Computed values

(111)-oriented polar orthorhombic ZrO2 (space group Pca2_1) between short-circuited (0001)-oriented ruthenium electrodes, 6 cation planes thick, hcp Ru strained to fit the film, abrupt single-domain model, polarization counted from cubic fluorite, with 1/2 O added and 1/2 H added for each outermost cation at its top interface, polarized toward the top interface, planes counted from the interface that the polarization points away from by r2SCAN+rVV10 (remark: not checked against measurements) -> DOS at the Fermi level in cation layer 1 0.076 per eV per cation, DOS at the Fermi level in cation layer 2 0.0041 per eV per cation, DOS at the Fermi level in cation layer 3 0.00020 per eV per cation, DOS at the Fermi level in cation layer 4 7.2e-05 per eV per cation, DOS at the Fermi level in cation layer 5 0.0013 per eV per cation, DOS at the Fermi level in cation layer 6 0.027 per eV per cation